## In2Pb2STe4 (P-3m1, #164)
SCAN+rVV10 results
remark: doubtful: the gap is so narrow that the bands may be crossed or inverted
theoretical smallest direct gap: 0.546 eV

## Sr2CuAg (P4/mmm)
DFT-PBEsol results
B0: 34 GPa

## Ti3Sn2S5Se5 (P3m1), at 8 GPa
HSE06+D3(BJ) results
theoretical electronic band gap: 0.00 eV

## MnCo4Fe (P6/mmm, #191), [0001] axis strained uniaxially by -1.2%
DFT-PBEsol results
remark: doubtful
average Poisson strain: 0.131 %

## CoCuP (P4/nmm, #129)
PBEsol+SOC results
net spin moment: 0.00 μB/atom

## NiPtCo2Cu2 (P4/mmm, #123)
DFT (LDA) results
net spin moment: 0.63 μB/atom

## RaAuSF (P4/nmm)
DFT-PBEsol results
remark: without LO-TO splitting
highest optical phonon frequency at Γ: 268 cm⁻¹

## Zn3S2Se (I-4m2, #119)
PBEsol on HSE06 bands + spin-orbit coupling results
remark: doubtful
mean mobility of electrons over crystal directions at 300 K: 501.3 cm²/Vs
μe,ab (300 K): 502.3 cm²/Vs
electron mobility along the c axis at 300 K: 499.2 cm²/Vs
electron mobility at 300 K averaged over directions in the strained plane: 500.8 cm²/Vs
μe at 300 K (⊥ strained plane): 502.3 cm²/Vs
μh (300 K, directional average): 57.72 cm²/Vs

## Cd2SnSiSb4 (I-42m)
SG4 results
N(E) within ~0.2 eV of EF: 0.144 states/eV per atom

## Zn3Cd2S2Se3 (R3m, #160)
DFT-PBEsol results
effective mass of electrons: 0.09 m_e

## AlNiAgMg (F-43m, #216)
HISS results
N(E) within ~0.2 eV of EF: 0.262 states/eV per atom
average Fermi velocity: 12.45 10⁵ m/s

## VAlNaO4 (I-4, #82)
r2SCAN+D3(BJ) results
V/N: 14.2 Å^3/atom

## Ga2Ir3Sr (P6/mmm, #191)
SCAN results
V/N: 17.1 Å^3/atom

## ordered Ge0.5Si0.5C (P-6m2, #187)
HSE06+D3(BJ) results
theoretical smallest direct gap: 2.341 eV

## BSe (R-3m)
r2SCAN+D3(BJ) results
remark: doubtful: the cell may not be fully relaxed
V/N: 16.1 Å^3/atom

## ScHf2N (P6_3/mmc, #194), [11-20] axis strained uniaxially by -2.4%
DFT-HSE06 results
V/N: 17.5 Å^3/atom